Calculated properties

formula & system & functional & net spin on the atom (in its Voronoi cell) [electrons] \\
\hline
m-HfO$_2$ & Ba$_\text{Hf}$-Ta$_\text{Hf}$ pair, charge -2, spin 1/2, about C1 symmetry, nucleus: Ba with 7 O at 2.36 to 2.59 Å, part of the defect, 3.35 Å from the atom with the most spin & PBEsol on HSE06 geometries & 0.002 \\